Computed values

The reaction HfCpCl3 → C5H4Cl3Hf* + H* (by C-H scission; HfCpCl3 = trichloro(cyclopentadienyl)hafnium) at a full inhibitor layer of butanethiol (bound by BuSH → C4H9S* + ½ H2; 6.1 per nm²) on pristine W(110) (slab cell with a surface area of 1.48 nm²) was studied in optB88-vdW//r2SCAN+rVV10 (remark: not checked against measurements; from a constrained structure, not a true saddle; the inhibitors move aside, over an unknown barrier), where its transition-state level, with the zero of energy at the separated reactants equals 5.18 eV, its activation barrier from the adsorbed state equals 5.62 eV and its change in transition-state energy due to the inhibitor (inhibited − uninhibited, most favorable site on each) equals 7.39 eV.

The reaction [C4H12NSi]* + Mo(MeCp)(CO)2(NO) → [C4H12NSi]Mo(MeCp)(CO)(NO)* + CO (Mo(MeCp)(CO)2(NO) = dicarbonyl(methylcyclopentadienyl)(nitrosyl)molybdenum) at a full inhibitor layer of bis(dimethylamino)dimethylsilane (bound by SiMe2(NMe2)2 + H* → SiC4H12N* + C2H7N; 2.1 per nm²), less one molecule per cell, on amorphous SiO2 with 4.1 OH per nm² (1.45 nm² cell, gas at 10 Pa) was studied in transition-state theory on HSE06-D3(BJ)//r2SCAN+rVV10 (remark: not checked against measurements; an unconfirmed saddle; one patch of a glass that a learned potential made; the reference layer relaxed to a lower form; the slab has a lower form; with estimated vibrations), where its lg(r_net / s⁻¹) per site, competing pathways excluded, T = 150 °C equals -21.1, its lg(r_net / s⁻¹) per site, competing pathways excluded, T = 250 °C equals -17.5 and its lg(r_net / s⁻¹) per site, competing pathways excluded, T = 350 °C equals -15.0.

Within optB88-vdW//r2SCAN+rVV10, the reaction [C4H9S]* + ZnEt2 → Et* + [C4H9S]ZnEt (ZnEt2 = diethylzinc) at a full inhibitor layer of butanethiol (bound by BuSH + OH* → C4H9S* + H2O; 3.3 per nm²), less one molecule per cell, on non-crystalline HfO2 with 6.7 surface OH groups per square nanometer (slab cell with a surface area of 1.19 nm²) (remark: not checked against measurements; one patch of a glass that a learned potential made) is found to have a transition-state level, with the zero of energy at the separated reactants of 0.24 eV, an activation barrier from the adsorbed state of 1.03 eV, an adsorbed-product state energy with respect to the isolated reactants of 0.16 eV and an E(separated products) − E(separated reactants) of 1.93 eV.

Within transition-state theory on r2SCAN+rVV10, HfCl4 adsorbed on a full inhibitor layer of 1,2-ethanedithiol (bound by ethanedithiol → C2H5S2* + ½ H2; 3.2 per nm²), less one molecule per cell, on pristine Ru(0001) (slab cell with a surface area of 1.57 nm²) (remark: not checked against measurements; with estimated vibrations) is found to have an Arrhenius activation energy Ea,des for desorption of the intact molecule, T = 250 °C of 2.83 eV, a log10(ν_des / s⁻¹) for desorption of the intact molecule at 250 °C of 17.6, a log10 of the rate constant for non-dissociative desorption in s⁻¹ at 150 °C of -16.2, a log10 of the rate constant for non-dissociative desorption in s⁻¹ at 250 °C of -9.7 and a log10 of the rate constant for non-dissociative desorption in s⁻¹ at 350 °C of -5.3.

A full inhibitor layer of p-toluidine (bound by toluidine → C7H8N* + ½ H2) on bare TiN(100) (1.78 nm² cell, 5.6 molecules per nm²) was studied in r2SCAN+rVV10, where its mean N–Ti bond distance between adsorbate and surface equals 1.96 Å, its mean Bader (QTAIM) charge of a molecule's largest adsorbed fragment equals -0.50 e and its change in surface dipole moment per simulation cell from the uninhibited surface (positive when its positive end faces outward) equals -0.79 e Å.

Within transition-state theory on r2SCAN+rVV10, the reaction [C6H7N]* + MoCl5 → [C6H7N]·MoCl5 at a full inhibitor layer of aniline (bound by aniline → aniline*; 0.9 per nm²) on F-terminated amorphous Al2O3 (7.2 F nm⁻²) (A = 1.11 nm², P = 10 Pa) (remark: not checked against measurements; one patch of a glass that a learned potential made; the slab has a lower form; with estimated vibrations) is found to have a lg(r_net / s⁻¹) per site, competing pathways excluded, T = 250 °C of -4.4, a lg(r_net / s⁻¹) per site, competing pathways excluded, T = 400 °C of -3.7 and a lg(r_net / s⁻¹) per site, competing pathways excluded, T = 550 °C of -3.3.

Within r2SCAN+rVV10, the reaction [C6H13S]* + MoO2Cl2 → Cl* + [C6H13S]MoO2Cl* at a full inhibitor layer of hexanethiol (bound by HexSH → C6H13S* + ½ H2; 5.9 per nm²), less one molecule per cell, on pristine Mo(110) (slab cell with a surface area of 1.54 nm²) (remark: not checked against measurements; the reference layer relaxed to a lower form; the top may be a constrained point on the way into the layer) is found to have a transition-state level, with the zero of energy at the separated reactants of 0.14 eV.

The reaction Ru(tmm)(CO)3 → Ru(CO)3* + tmm* (Ru(tmm)(CO)3 = tricarbonyl(trimethylenemethane)ruthenium) on pristine Cu(110) (slab cell with a surface area of 1.08 nm²) was studied in r2SCAN+rVV10 (remark: crowded by its periodic images), where its smallest of the 4 scissile ruthenium–carbon bond distances at the transition state equals 2.92 Å, its longest of the 4 scissile Ru–C bond lengths in the TS geometry equals 4.60 Å, its lower limit of the transition-state imaginary frequency equals 93 cm⁻¹ and its ZPE contribution to the energy of the transition state measured from the separated reactants equals -0.14 eV.